initially bare monoclinic ZrO2(-111), after adsorbing 10.5 HF per nm², 1.33 nm² cell by r2SCAN+rVV10 (remark: a rebuilt layer, which a real surface needn't reach; from a provisional projection) -> ICOHP(F-Zr), mean for added F bonded to 1 Zr -5.48 eV, average F–Zr ICOBI of added F atoms coordinated to 1 Zr 0.66